Simulation summary

r²SCAN predicts that intermetallic Y5ScNi2Zn4 (space group C2/m) has a distance from scandium to the closest atom in its first coordination shell of 2.972 Å and a longest Sc–X distance (X = first-shell neighbor) of 3.467 Å. r²SCAN predicts that ScGa3Al3N7 (space group Cm) has a distance from scandium to the closest atom in its first coordination shell of 2.046 Å and a longest Sc–X distance (X = first-shell neighbor) of 2.105 Å.